Computed values

Task: estimate the HSE result for an O vacancy defect in zircon-type ZrSiO4 (total spin moment of 1 μB in the -1 charge state and 0 μB in the -2 charge state, with a metastable structure in the -1 charge state) (remark: the spin is unsure).
Answer: ΔQ (-1/-2) 2.66 amu^½ Å and max. atomic displacement, -1/-2 0.25 Å

Q: What does RPBE//r2SCAN+rVV10 give for the reaction Si-H* + SiH2Me2 → Si-SiHMe2* + H2 (ligand exchange on a hydrogen-ended surface) on Si(100)-2×1 slab with the dangling bond of every dimer atom saturated by one H (periodic cell with a 1.18 nm² cross section) (remark: not checked against measurements)?
A: The E_act (adsorbed reactants → TS) is 2.40 eV, the energy of the transition state with respect to the infinitely separated reactants is 2.63 eV, the reverse barrier from the adsorbed products is 2.47 eV and the overall E_a (max. rise from any state to a later state, incl. desorption) is 2.63 eV.

Q: What does r2SCAN-D4/SMD//B3LYP-D4 give for the aqueous-phase reaction between S(O)2(OH)(OOH) and SiH(SiH3)2(OSiH3) forming H2SO4 and Si(OH)(SiH3)2(OSiH3) (undissociated solutes at 1 mol L⁻¹ in pure water, no explicit solvent molecules) (remark: checked against only a few measurements)?
A: The reaction Gibbs energy Δ_rG at 25 °C is -441.3 kJ/mol.

Task: estimate the DD-PBE0 on HSE06 geometries result for Cu on Zn's site next to S on O's site in wurtzite ZnO [P63mc] (charge +2, spin 1/2, about C1 symmetry, nucleus: O with 4 Zn at 1.94 to 1.98 Å, 4.84 Å from the atom with the most spin).
Answer: isotropic hyperfine interaction with the oxygen-17 nucleus -3.59 MHz, uniaxial hyperfine constant b of the oxygen-17 nucleus (A∥ = a + 2b) -2.01 MHz, ¹⁷O quadrupole coupling constant 0.78 MHz and spin-up minus spin-down electron count in the atom's Voronoi cell 0.011 electrons

Q: What does LAK on r2SCAN geometries give for an O atom (bonded to 3 In and 1 Ga; 3.22 Å from the defect) at an O vacancy (charge 0; the missing O was bonded to 3 In and 1 Zn; nearest metals In at 1.8 Å, Zn at 2.1 Å, In at 2.3 Å, In at 2.3 Å and Ga at 3.3 Å) in amorphous 2:1:1 indium-gallium-zinc oxide (remark: such values missed their lab check; a learned potential made the glass)?
A: The ¹⁷O quadrupole coupling constant (C_Q) is -1.58 MHz.

Q: What does r2SCAN+rVV10 give for the polar Pca2₁ phase of HfO2 with 6.25 cat.% In and compensating vacancies on 1.56% of O sites ((001) layer under equibiaxial strain of 0%, one Hf30In2O63 special quasi-random cell, domain-wall-free polarization reversal through the tetragonal phase) (remark: this method missed its lab check; real films switch at far lower fields)?
A: The forward-switching intrinsic E_c, from the steepest gradient of the energy–polarization path is 16.0 MV/cm and the intrinsic coercive field from the maximum slope of the switching path, backward is 16.2 MV/cm.

Q: What does RPBE give for interfacial diffusion of Au at the Ir(111)/α-quartz SiO2(0001) coincidence interface with O termination (commensurate 13:4 interface supercell, rotated 13.9°, SiO2 strained -0.4%/-0.4%) (remark: the same calculation in r2SCAN missed its lab check; an idealized interface)?
A: The segregation energy from the energetically most favorable site in bulk iridium (negative if exothermic) is -1.54 eV.

Q: What does rev-vdW-DF2//r2SCAN+rVV10 give for the reaction HfH3* + F* + H2(g) → HfH4* + HF(g) at a top Hf atom (originally bonded to 6 F; already out on the surface, 6.3 Å from its lattice site) on fluorinated (-111) facet of m-HfO2 carrying 18.3 F per square nanometre (rebuilt surface, 1.31 nm² simulation cell) (remark: not checked against measurements; includes a rearrangement of the surface; the last uptake includes an O atom's return to its site; the surface has many rebuilt forms, and lower ones may exist; the surface is metastable, as it has a lower form)?
A: The reaction energy of the ligand's uptake is 1.90 eV.

Q: What does HSE give for a Cu interstitial in GaSb (at the global minimum of its migration energy profile) (remark: a rival form or path lies close; not checked against measurements)?
A: The lowest eigenvalue of the elastic dipole tensor in charge state +1, with the Fermi level at the VBM (positive for lattice expansion) is 3.8 eV, the intermediate principal value of the elastic dipole tensor (positive = expansive) for charge state +1, Fermi level at the VBM is 3.8 eV and the maximum eigenvalue of the elastic dipole tensor P_ij for q = +1 and E_F = E_VBM (positive = expansive) is 4.7 eV.

Task: estimate the rev-vdW-DF2 + harmonic transition-state theory result for inward hopping of F at the Mo (111) facet (5.8 F/nm² (3/cell), weakest-bound adatom, surface → subsurface (≤ 2.15 Å deep), most stable site of each, rest on the surface) (remark: not checked against measurements; metastable, as a structure with another adatom moved lies lower; a lower route may have been missed).
Answer: decadic logarithm of the 200 °C rate coefficient in s⁻¹ -47.0, decadic logarithm of the 300 °C rate coefficient in s⁻¹ -36.7 and decadic logarithm of the 400 °C rate coefficient in s⁻¹ -29.4

Task: estimate the LAK on r2SCAN geometries result for a Zn atom (bonded to 3 O; to 4 O without the defect; 2.01 Å from the defect) at an O vacancy (charge 0; the missing O was bonded to 2 In and 1 Zn; nearest metals In at 1.8 Å, Zn at 2.0 Å, In at 2.1 Å, In at 3.5 Å and Ga at 3.5 Å) in amorphous 4:2:3 indium-gallium-zinc oxide (remark: such values missed their lab check; a learned potential made the glass).
Answer: C_Q (e²qQ/h) of ⁶⁷Zn 48.0 MHz

Q: What does LAK on r2SCAN geometries give for an H atom (of a hydroxyl; nearest O at 0.993 and 1.68 Å; its O has Zn at 2.06 Å (which has 4 O), In at 2.17 Å (6 O), In at 2.36 Å (4 O)) at interstitial H (charge -1; as a hydroxyl; nearest metals In at 2.6 Å, Zn at 2.6 Å, Zn at 2.6 Å, In at 2.7 Å and In at 2.8 Å) in amorphous 2:1:2 indium-gallium-zinc oxide (remark: such values missed their lab check, which had only other elements; a learned potential made the glass; it may ionize in a larger cell; metals trap two of the electrons, and in HSE06 such forms are almost never as stable as charge +1)?
A: The ²H quadrupole coupling constant C_Q is 0.207 MHz and the η (EFG) is 0.02.

Task: estimate the LAK on r2SCAN geometries result for an O atom (bonded to 4 Zn at 1.91 to 2.09 Å) in amorphous InZnO_x (In/Zn = 1/1) (melt-quench model no. 7, without defects) (remark: such values missed their lab check; a learned potential made the glass; the sign means little, as η is near 1).
Answer: ¹⁷O quadrupole coupling constant (C_Q) -2.03 MHz

Task: estimate the r2SCAN on HSE06 geometries result for a C–Ge defect pair (C_{Si}–Ge_{Si}) in beta-Si3N4 (charge -1, spin 1/2, about C1 symmetry, nucleus: C with 3 N at 1.43 to 1.45 Å, part of the defect and with the most spin) (remark: in a test radical the isotropic part was over 25% off the all-electron value).
Answer: isotropic HFCC for ¹³C 210 MHz and b(¹³C) (where A∥ = a + 2b) 78.9 MHz

Q: What does GGA-PBEsol give for a single Zr adatom on the Ir(100) surface (remark: the same calculation in r2SCAN+rVV10 missed its lab check on barriers)?
A: The hopping barrier along the easiest diffusion direction is 1.087 eV and the E_a for exchange with a surface atom is 1.822 eV.

Task: estimate the PBEsol ΔSCF on r2SCAN+rVV10 geometries result for a Cl atom (bonded to Al of the surface) of reacted BCl3 (split into BCl2 (on O) and Cl (on Al)) on hydroxylated α-Al2O3(0001) substrate with 5.1 × 10¹⁴ terminal and 5.1 × 10¹⁴ bridging OH groups per cm² (at a coverage of 0.73/nm²) (remark: not checked against measurements; other products may be lower).
Answer: Cl 2p3/2 binding energy shift relative to Cl bonded to B in gas-phase BCl3 -2.41 eV

Q: What does r2SCAN-D4/SMD//B3LYP-D4 give for bond-breaking attack by two HF on the Si–O bond of the low-k SiOCH model cluster Si(OSiH3)(CH3)2–OSiH3 in water (explicit solvation by 3 extra waters, 1 molar etchant in preassociated form, direct channel, not via an adduct) (remark: this method missed its lab check; the change with temperature is unreliable)?
A: The log₁₀(k_TST/s⁻¹) per bond (80 °C, [preassociated etchant] = 1 M) is 0.7.

Q: What does r²SCAN give for a Ga vacancy near the interface of HfO2 on GaN(0001) (4.2 Å into the GaN from interface 2, the N face, (000-1), of GaN against HfO2, at a site bonded to 4 N) (remark: one site in one model; a metastable level in HSE06; the same calculation in HSE06 missed its lab check)?
A: The (0/-1) charge transition level above the VBM of GaN is 0.89 eV.

Q: What does HISS give for vacant N site near the boundary between Al2SiO5 and GaN(0001) (6.2 Å into the GaN from interface 2, the N face, (000-1), of GaN against Al2SiO5, total charge +1, reaction: the N vacancy + H2 → 2 H on its cations) (remark: one path at one site in one model; the H2 is bound to the site; not checked against measurements)?
A: The reverse energy barrier is 2.12 eV.

Q: What does HSE06 on r2SCAN geometries give for an O atom (bonded to 2 In and 1 Ga; 3.71 Å from the defect) at an O vacancy (charge 0; the missing O was bonded to 2 In and 1 Ga; nearest metals In at 1.9 Å, In at 2.1 Å, Ga at 2.2 Å, In at 3.6 Å and In at 3.6 Å) in amorphous InGaO_x (In/Ga = 2/1) (remark: such values missed their lab check; a learned potential made the glass; it may ionize in a larger cell)?
A: The ¹⁷O quadrupole coupling constant (C_Q) is 4.44 MHz.

Q: What does optB88-vdW//rev-vdW-DF2 give for the decomposition of Al(CH3)* to Al* + CH3* over Pt(111) (remark: the same calculation in rev-vdW-DF2 missed its lab check; a much lower path may exist)?
A: The activation energy from the adsorbed reactant is 1.19 eV.

Task: estimate the RPBE on r2SCAN geometries result for vacancy-mediated Au diffusion in Mo3Si [#223] (substitutional on the Mo site, paired with V_Mo) (remark: not checked against measurements).
Answer: binding energy of the solute–vacancy pair (positive values mean binding) 1.67 eV

Q: What does r²SCAN give for Zn2SnO4 (P4122) with 12.5% Mo substitution for Zn (3.1×10²¹ cm⁻³) (uncharged dopants in a regular array, each next to 6 oxygen atoms, r2SCAN lattice as before doping, SOC ignored) (remark: not checked against measurements; the valence band edge is ill-defined)?
A: The theoretical mean energy of the majority-spin in-gap impurity band above the valence band maximum is 1.72 eV, the theoretical E_min − E_VBM for the majority-spin impurity band in the gap is 1.40 eV, the theoretical upper limit of the majority-spin band of impurity gap states above the valence-band maximum (VBM) is 1.91 eV, the degree of filling of the spin-majority impurity band in the forbidden gap is 100 %, the Mo character of the majority-spin in-gap impurity band is 79 % and the contribution from the neighbours of Mo to the impurity band in the band gap (majority spin) is 13 %.

Task: estimate the ωB97M-V/SMD//B3LYP-D4 result for the aqueous cleavage of the Si-N bond of Si(OH)3-NHSiH3 (a cluster model of silicon nitride) by water (4 further explicit waters, in pure water, associative path) (remark: this method missed its lab check).
Answer: ΔE_elec of the adduct intermediate Int3 vs. separated reactants -48.6 kJ/mol, E_elec rel. to isolated reactants (TS4, Si-N breaking) -38.5 kJ/mol and electronic energy of the post-reaction complex with respect to the separated reactants -76.0 kJ/mol

Q: What does r2SCAN+rVV10 give for a shorted capacitor of polar (Pca21) Hf0.5Zr0.5O2 (001) on Ti-ended TiN(111) and under Au(111) (8 cation planes thick, ordered alloy, rock-salt TiN and fcc Au strained to fit the film, abrupt single-domain model, polarization counted from cubic fluorite) (remark: not checked against measurements; an electrode reconstructed)?
A: The change in mean electron barrier of both interfaces on polarization reversal (P_up − P_down) is 1.01 eV, the net energy change on reversing the polarization from down to up is -1.87 J/m² and the top-electrode voltage at which both polarization states are equally stable (to first order) is 1.70 V.

Task: estimate the rev-vdW-DF2 result for Ta adatom on Al-terminated Al3Ta(110) at an Al precoverage of 6.5 nm⁻² (simulation cell of 1.4 nm² in the surface plane) (remark: an adsorbed state may be short-lived).
Answer: shortest Ta_ads–Ta_surf distance 2.56 Å and d_min(Ta–Al), adsorbate Ta to surface Al 2.70 Å

Q: What does r²SCAN give for a Ru atom occupying a N lattice site in Ta4N5 [#87] (most stable of the symmetry-inequivalent sites)?
A: The q_Bader(Ru) is -0.71 e, the local magnetic moment on Ru is 0 Bohr magnetons, the trace of the relaxation volume tensor is 7.0 Å^3, the minimum Ru-N distance is 2.44 Å and the minimum Ru-Ta distance is 2.50 Å.

Q: What does r2SCAN+rVV10 give for o-ZrO2 (Pca2_1) anion-codoped with N (3.12% of the anion sites) and F (3.12% of the anion sites) (stress-free Zr32O60N2F2 supercell, lowest-barrier unconstrained polarization reversal pathway found in 32 f.u.)?
A: The volume per cation site (TS) is 34.05 Å^3 and the theoretical electronic band gap (at the transition state) is 4.2 eV.

Task: estimate the r2SCAN+rVV10 result for the reaction AlCl3(g) + NH2* → NH(AlCl2)* + HCl(g) (exchange with a surface group; the two bonds swap partners) at a surface Al atom on otherwise clean AlN(10-10) (a neighbouring N bears H, 1.23 nm² cell) (remark: not checked against measurements).
Answer: adsorption energy E_ads of the reactant (negative = exothermic) -3.31 eV and ΔE from infinitely separated reactants to infinitely separated products -1.74 eV

Task: estimate the HISS result for H interstitial in amorphous In-Si-O (In:Si = 14:1) (N = 152 atoms, sample 6, E_F − E_CBM = 0, with respect to ½H2) (remark: a learned potential made the glass; the activation energy is too high, to judge by measurements on In-Ga-Zn oxides).
Answer: E_f + E_m (lowest formation energy, long-range migration barrier), q = +1 0.15 eV

Q: What does r2SCAN with HSE06 band edges give for a W interstitial in B-Nb2O5 (remark: a lower state may be missing; a further charge may be stable)?
A: The lower end of the stable charge-state range is 0.00 e.

Task: estimate the G0W0@ωB97X-D3(BJ)//ωB97X-D3(BJ) result for gaseous Mo(NtBu)Cl2 (name: (tert-butylimido)dichloromolybdenum) (remark: not checked against measurements).
Answer: binding energy of the occupied level numbered 1 from the HOMO, degenerate sets counted once 8.4 eV, binding energy of the occupied level numbered 2 from the HOMO, degenerate sets counted once 9.0 eV, binding energy of the occupied level numbered 3 from the HOMO, degenerate sets counted once 10.3 eV, binding energy of the occupied level numbered 4 from the HOMO, degenerate sets counted once 11.0 eV, binding energy of the occupied level numbered 5 from the HOMO, degenerate sets counted once 11.5 eV and binding energy of the occupied level numbered 6 from the HOMO, degenerate sets counted once 11.5 eV